Crystal & Space group & Case & Theory & Remark & Result \\
\hline
xenotime YPO4 & I41/amd & electrons & HSE06 + SOC & - & thermoelectric power (TEP) at 600 K with doping of 1e+18 per cubic centimetre -766 μV/K; thermoelectric power (TEP) at 600 K with doping of 1e+19 per cubic centimetre -568 μV/K; thermoelectric power (TEP) at 600 K with doping of 1e+20 per cubic centimetre -370 μV/K; thermoelectric power (TEP) at 600 K with doping of 1e+21 per cubic centimetre -183 μV/K \\
sodium triphosphate (Na5P3O10) & C2/c, no. 15 & hole transport & HSE06 + SOC & The holes are so heavy that they may hop rather than move in bands, which the calculation assumes & thermoelectric power (TEP) at 600 K with doping of 1e+18 per cubic centimetre 841 μV/K; thermoelectric power (TEP) at 600 K with doping of 1e+19 per cubic centimetre 642 μV/K; thermoelectric power (TEP) at 600 K with doping of 1e+20 per cubic centimetre 444 μV/K; thermoelectric power (TEP) at 600 K with doping of 1e+21 per cubic centimetre 242 μV/K \\
Mg2HgTe3 & Cc & holes & r²SCAN + SOC & - & thermoelectric power (TEP) at 600 K with doping of 1e+18 per cubic centimetre 612 μV/K; thermoelectric power (TEP) at 600 K with doping of 1e+19 per cubic centimetre 415 μV/K; thermoelectric power (TEP) at 600 K with doping of 1e+20 per cubic centimetre 225 μV/K; thermoelectric power (TEP) at 600 K with doping of 1e+21 per cubic centimetre 77 μV/K \\
Rb3SiF7 & P4/mbm, no. 127 & electron transport & r²SCAN + SOC & - & thermoelectric power (TEP) at 600 K with doping of 1e+18 per cubic centimetre -493 μV/K; thermoelectric power (TEP) at 600 K with doping of 1e+19 per cubic centimetre -297 μV/K; thermoelectric power (TEP) at 600 K with doping of 1e+20 per cubic centimetre -123 μV/K \\